Simulation summary

A Br dopant on a S site (next to 1 Cu and 3 Sc) in CuSc4YS8 [R3m] (1/16 substitution) was studied in DFT (PBEsol), where its calculated widest gap near the Fermi level equals 0.936 eV and its calculated gap between filled and empty levels equals 0.000 eV.